otherwise H-covered Ge(110), reaction GeCl3* + H* → GeCl2* + HCl(g) (elimination from an adsorbed fragment; the group's Cl leaves with the other site's H) at two bonded surface atoms (Ge-GeCl3 and Ge-H), 1.36 nm² cell / r2SCAN+rVV10 / TS distance between the Cl and H atoms that become bonded 1.36 Å / TS bond length of the Ge–Cl bond that is cleaved 3.06 Å / TS bond length of the Ge–H bond that is cleaved 2.14 Å / lower bound on the magnitude of the imaginary frequency at the transition state 72 cm⁻¹